Computed values

r2SCAN meta-GGA gives the Fe-Pt-Au compound FePtAu4 in C2/m (remark: doubtful: the cell and its end members may not have kept one structure) an energy of mixing ΔE_mix (reference states: FePt5 and FeAu5, both in space group C2/m) of 25.01 meV/atom.